Calculated properties

Crystal & Space group & System & Theory & Density of states within about 0.2 eV of the Fermi level [states/eV per atom] & Mean Fermi velocity [10⁵ m/s] & Energy relative to the unstrained cell [meV/atom] & Uniaxial stress, positive in tension [GPa] \\
\hline
NbRuCoAl & P4mm, No. 99 & +1% strain applied along the [001] axis & PBE & 0.776 & 2.738 & 1.274 & 2.276 \\